Crystal; Symmetry; Theory; Result
Cu2 Rb2 Te4 V1; #21; r²SCAN+rVV10; "orbital-resolved DOS at E_F for Cu 3d (eV⁻¹ per Cu atom) 0.12; orbital-resolved DOS at E_F for V 3d (eV⁻¹ per V atom) 1.38; orbital-resolved DOS at E_F for Te 5s (eV⁻¹ per Te atom) 0.005; orbital-resolved DOS at E_F for Te 5p (eV⁻¹ per Te atom) 0.20"
Ag1 P2 Pd7; #139; r2SCAN; "shear elastic modulus 43.9 GPa; E-modulus 121 GPa; lateral contraction ratio ν 0.38; theoretical density 9.93 g/cm³; K 164 GPa; universal elastic anisotropy index 0.40"
Se2 Y3; #166; r²SCAN+rVV10; "μ_0M_s 0.093 T; spin polarization ratio at the Fermi level -37 %"
Pb2OClF; Cmme; r2SCAN; "computed dE_g^dir/d ln V 3.13 eV; K 38.2 GPa"